First-principles data

- CCo₂Mn₈ in No. 47: r2SCAN net magnetization 0.0 μB/atom
- Al₃N₂Y₉ in No. 164: r2SCAN net magnetization 0.1 μB/atom
- K4U3O10 in Cmmm: r²SCAN+U net magnetization 0.1 μB/atom
- Th6Mn23-type Fe₂₃Zr₆: r2SCAN net magnetization 1.7 μB/atom
- CrPRh₅ in No. 123: r2SCAN net magnetization 0.0 μB/atom
- BiCoLa₄Sn in No. 63: r2SCAN net magnetization 0.0 μB/atom
- La₄NiTe in No. 11: r2SCAN net magnetization 0.0 μB/atom
- AsNOPu₂ in No. 156: r2SCAN net magnetization 1.6 μB/atom
- NiO₆RhSr₂ in No. 225: r²SCAN+U net magnetization 0.0 μB/atom
- Al₅Ir₄Mn in No. 123: r2SCAN net magnetization 0.0 μB/atom
- CrF₆In₂ in No. 12: r²SCAN+U+rVV10 net magnetization 0.0 μB/atom
- CrLaO₄ in No. 141: r²SCAN+U net magnetization 0.0 μB/atom
- Mn5Si in Amm2: r2SCAN net magnetization 0.3 μB/atom
- NaO₈S₂V in No. 12: r²SCAN+U net magnetization 0.0 μB/atom
- Fe₆PdPt in No. 65: r2SCAN net magnetization 2.3 μB/atom
- MnRh₅Se₈ in No. 216: r2SCAN net magnetization 0.1 μB/atom
- CoGe₃ in No. 64: r2SCAN net magnetization 0.0 μB/atom
- Ba₂O₆PuTl in No. 12: r2SCAN net magnetization 0.0 μB/atom
- Cr₂MgMnSe₆ in No. 146: r2SCAN net magnetization 0.9 μB/atom
- Ni₁₄SnV in No. 123: r2SCAN net magnetization 0.4 μB/atom
- Fe₆GaLa₁₂ in No. 204: r2SCAN net magnetization 0.0 μB/atom
- Ni₃Pt₄Ru₂ in No. 12: r2SCAN net magnetization 0.5 μB/atom
- Co₂Hf₂Ta in No. 71: r2SCAN net magnetization 0.0 μB/atom
- Ag₂Ba₄In in No. 166: r2SCAN net magnetization 0.1 μB/atom
- KBe2CrF8 in R-3: r²SCAN+U net magnetization 0.2 μB/atom
- Br₅NpTl in No. 15: r²SCAN+U net magnetization 0.4 μB/atom
- Fe₄Ir₄Rh₅ in No. 87: r2SCAN net magnetization 0.0 μB/atom
- WCr2Ni9 in P4/mmm: r2SCAN net magnetization 0.5 μB/atom
- tetragonal CuF₃K in No. 140: r2SCAN net magnetization 0.0 μB/atom
- BEu₂IN₂ in No. 11: r2SCAN net magnetization 2.3 μB/atom
- Cl₂I₄Rb₂Tc in No. 12: r²SCAN+rVV10 net magnetization 0.0 μB/atom
- F₆KRb₃ in No. 12: r2SCAN net magnetization 0.0 μB/atom